crystal, case, method, remark, forward barrier [eV], reverse barrier [eV], reaction energy (final less initial state) [eV]
"O-site vacancy near the SiO₂ (nitrided)/SiC (4H, polar faces) interface", "5.6 Å into the amorphous SiO2 from interface 1, the Si face, (0001), of 4H-SiC against nitrided SiO2, total charge 0, reaction: Si-Si + H2O → Si-OH + H-Si", RPBE, one path at one site in one model; may include a change elsewhere in the stack; not checked against measurements, 0.98, 3.05, -2.07